{"compound": "InSbO₃", "space_group": "R3m", "method": "PBEsol", "orientationally averaged effective hole mass (harmonic average) [m_e]": 1.894, "shear modulus (VRH average) [GPa]": 24.58, "Hill Young's modulus EH [GPa]": 66.81, "elastic constant C11 [GPa]": 157.8, "elastic constant C12 [GPa]": 100.2}
{"compound": "YPd₂Sb", "space_group": "P6₃/mmc", "method": "optB88-vdW", "density of states within about 0.2 eV of the Fermi energy [states/eV per atom]": 0.599}
{"compound": "molybdenum nitride trichloride", "space_group": "P1̄", "system": "neutral V_N (site 2 of 2), 40-atom cell, chemical potentials of the pure elements", "method": "rVV10", "formation enthalpy [eV]": 1.0}
{"compound": "Sn3Ge7Si2", "space_group": "C2", "system": "neutral Ge vacancy (site 3 of 6), 36-atom cell, from the pure elements", "method": "r²SCAN", "formation enthalpy [eV]": 2.8}
{"compound": "(1 1 0) TiTe₄ surface", "space_group": "P4/mcc", "system": "9.1 Å slab", "method": "r2SCAN+SOC", "E_vac − E_CBM [eV]": 4.6}
{"compound": "NbMo₃S₈", "system": "neutral V_Mo (site 3 of 3) in a sheet, 36-atom cell, chemical potentials of the pure elements", "method": "PBEsol", "formation enthalpy [eV]": 6.9}
{"compound": "FeRuPd₂Ni₄B₄", "space_group": "Amm2", "method": "SevenNet-l3i5 (machine-learned potential)", "volume [Å^3/atom]": 10}
{"compound": "(112̄0) La₃Te₂S surface", "space_group": "P3̄m1", "system": "8.6 Å slab", "method": "HSE06", "density of states within about 0.2 eV of the Fermi energy [states/eV per atom]": 0.482}
{"compound": "MgPt₄Ni₂Pd₂", "space_group": "Imm2", "method": "EAM (force field)", "transverse elastic wave velocity in the polycrystal [km s⁻¹]": 1.987, "Debye temperature (elastic) [K]": 273.7}
{"compound": "TeSe2", "space_group": "C2", "system": "sheet, 3 layers", "method": "rVV10", "cleavage energy [J/m2]": 0.5}
{"compound": "PtAlO₄", "space_group": "Pmmm", "method": "LDA", "remark": "doubtful: it includes the strain energy of another functional's geometry", "enthalpy of formation [eV/atom]": -1.8}
{"compound": "ZnGaSnSb₃", "space_group": "Imm2", "system": "neutral Sb_Sn, 30 atoms per supercell", "method": "HSE06", "density of states within about 0.4 eV of the Fermi energy [states/eV per atom]": 0.102}
{"compound": "Pd₈BiP₃", "space_group": "Cm", "method": "r²SCAN", "average nearest-neighbor distance around P (CN = 6) [Å]": 2.419, "average nearest-neighbor distance around Bi (CN = 6) [Å]": 2.820}
{"compound": "NbTe₃", "space_group": "Cmcm", "system": "free-standing 2D crystal, layer count 2", "method": "LDA", "work function φ [eV]": 5.1}
{"compound": "TaV₂N", "space_group": "C2/m", "method": "PET-OMat-S (machine-learned potential)", "lowest zone-centre optic mode frequency (negative when imaginary) [cm⁻¹]": 168.3}
{"compound": "Pb2HgS2I2", "space_group": "C2/m", "system": "(010) surface, 11.1 Å film", "method": "HSE06", "specific surface energy [J/m2]": 0.2}
{"compound": "Ca2MgO3", "space_group": "Immm", "method": "HSEsol", "calculated maximum gap around the Fermi energy [eV]": 5.725, "calculated electronic gap between occupied and empty levels [eV]": 5.725}
{"compound": "Ca2Al2Se5", "space_group": "P-3m1", "system": "neutral Ca vacancy, 36-atom cell", "method": "rev-vdW-DF2", "remark": "doubtful", "net spin magnetic moment per cell [μ_B]": 0.218, "largest on-site spin moment [μ_B]": 0.071}
{"compound": "Sn₃PtS₄Se₄", "space_group": "P3m1", "method": "HSE06", "calculated maximum gap around the Fermi energy [eV]": 0.801, "calculated electronic gap between occupied and empty levels [eV]": 0.801}
{"compound": "HfIn₂", "system": "(001)-oriented film, about 13 Å thick, with zinc in place of the outermost indium", "method": "N12", "work function φ [eV]": 3.7}
{"compound": "Hf4ZrC5", "space_group": "I4/mmm", "system": "(110) surface, 4.6 Å film", "method": "HSE06", "work function φ [eV]": 3.0}
{"compound": "(1 1 0) Fr₂NbBr₆ surface", "space_group": "Fm3̄m", "system": "3.8 Å slab", "method": "r²SCAN", "average nearest-neighbor distance ⟨dNN⟩ [Å]": 2.830, "film thickness t from the outermost nuclear positions [Å]": 3.676, "minimum nearest-neighbour distance [Å]": 2.587}
{"compound": "Cu₂TaNb₃Sb₆", "space_group": "Fmm2", "method": "optB86b-vdW", "remark": "doubtful: it includes the strain energy of another functional's geometry", "CuNb₂Sb₃–CuTa₂Sb₃ mixing energy (P4̄m2 endmembers as reference) [meV per atom]": -0.902}
{"compound": "(112̄0) CsRbAuCl surface", "space_group": "R3m", "system": "7.2 Å slab", "method": "r²SCAN", "E_vac − E_CBM [eV]": 1.5}